DFT results

Crystal	Space group	Case	Method	Remark	Result	experimental value
InGa$_{3}$Te$_{2}$Se$_{2}$	P3m1, trigonal	+2% axial strain along [0001] at fixed cross-section	PBE+D3(BJ)	-	lowest optical phonon at the zone centre (negative if imaginary) 16.86 cm⁻¹	-
CrNbO2S2	Cmmm	-	MACE-MPA-0 (machine-learned potential)	-	lowest optical phonon at the zone centre (negative if imaginary) -101.8 cm⁻¹	-
ordered GaP$_{0.25}$As$_{0.75}$	Amm2, orthorhombic	+3% biaxial strain parallel to (001), zero out-of-plane strain	DFT (PBEsol)	-	lowest optical phonon at the zone centre (negative if imaginary) 63.95 cm⁻¹	-
beta-PtO2	Pnnm	+2.4% biaxial strain in the (001) plane, other dimensions held	PET-OMat-S (machine-learned potential)	-	lowest optical phonon at the zone centre (negative if imaginary) 159.2 cm⁻¹	-
Li$_{4}$SiO$_{4}$	Cmcm, orthorhombic	-	DFT (PBEsol)	-	lowest optical phonon at the zone centre (negative if imaginary) 94.45 cm⁻¹; mean electronic relative permittivity 2.779; long-wavelength refractive index (mean over directions) 1.667	Li4SiO4 (P21/m): refractive index 1.6 (single value listed)
InBAsSb	Pmm2, orthorhombic	-	PET-OMat-S (machine-learned potential)	doubtful: it relaxed to a cell whose proportions differ from the given one's by over 8%	lowest optical phonon at the zone centre (negative if imaginary) 54.65 cm⁻¹	-
ordered Mg$_{0.5}$Zn$_{0.5}$O	P3m1, trigonal	(11-20) plane strained biaxially by +2%	rigid-ion Morse (force field)	-	lowest optical phonon at the zone centre (negative if imaginary) 125.4 cm⁻¹	-
AlW	Cmmm, orthorhombic	-	DFT (PBEsol)	-	lowest optical phonon at the zone centre (negative if imaginary) 35.74 cm⁻¹	-